DFT results

Crystal, Case, Theory, Remark, min E_seg vs. substitutional solute in bulk NiSi2 (E_seg < 0: segregation favored) [eV]
B substituting for Si at the Σ5 (310)[001] symmetric tilt grain boundary in fluorite NiSi2, areal solute density 1/0.92 nm⁻², r2SCAN meta-GGA, not checked against measurements, -0.98